DFT results

DFT-r2SCAN predicts that ScMo2O6N [Pa-3] has a D_calc of 3.05 g/cm³, an E_hull (compound itself excluded from the hull) of 70 meV atom⁻¹ and a cohesive energy of 5.99 eV/atom.
Boltzmann equation in PET-MAD, on a structure that the potential relaxed and DFT didn't predicts that BeSe [F-43m] (temperature: 300, grain: 20) has a relative coherence contribution to the lattice thermal conductivity at 300 K (BTE, machine-learned potential) of 0.49 %, a relative contribution of four-phonon processes to the scattering of heat-carrying modes at 300 K, from the Boltzmann transport equation with a machine-learned potential of 8.7 %, a cutoff MFP giving half of the total lattice thermal conductivity at 300 K by the BTE with a machine-learned force field of 131.0 nm, a 300 K lattice thermal conductivity (LTC) along a from the Peierls–Boltzmann equation using a machine-learned potential of 103.67 W m⁻¹ K⁻¹, a κph,b (300 K, MLIP + BTE) of 103.67 W m⁻¹ K⁻¹ and a κL,c(300 K) from MLIP + phonon BTE of 103.67 W m⁻¹ K⁻¹.
r²SCANh gives Ag7HgZrNb7O24 [R3] a static dielectric constant ε0 of 40.6.
DFT-r2SCAN predicts that a (11-1) slab of AlWO4 [C2/m] has a specific surface energy of 1.65 J/m2.